crystal  space group  system  theory  IP [eV]
(10-10)-oriented trigonal Ba$_{3}$Si$_{6}$O$_{9}$N$_{4}$ surface  P3  outermost layer Si, subsurface N, from the bulk band edges  DFT (r2SCAN)  5.92
Ca2VN3  C2/c  (001) surface, ending in N over Ca, from the bulk band edges  DFT (r2SCAN)  4.72